{"compound": "Pd7Ni5", "space_group": "C2/m", "system": "(100) surface, 16.3 Å film", "method": "SOGGA", "work function Φ [eV]": 5.00}
{"compound": "Cu2InFeSe4", "space_group": "I-42m", "system": "(100) surface, 8.5 Å film", "method": "DFT (PBEsol)", "work function Φ [eV]": 4.74}